DFT results

| Formula | Symmetry | Method | Voigt–Reuss–Hill shear modulus [GPa] | VRH-averaged elastic modulus E [GPa] | Poisson's ratio (Voigt–Reuss–Hill average) | Isotropic aggregate V$_P$ [km s⁻¹] | Aggregate shear-wave velocity V$_S$ [km s⁻¹] | θ$_D$^el [K] |
|---|---|---|---|---|---|---|---|---|
| Co7 Ni1 | Pmm2, No. 25 | MEAM (force field) | 88.51 | 231.7 | 0.309 | 6.008 | 3.160 | 472.6 |